DyY3S6 [P21/m] | r²SCAN+rVV10 | ΔE vs. competing phases: 0 meV per atom
NiTcSi14N32 [P-1] | r2SCAN meta-GGA | bulk modulus B_0: 339 GPa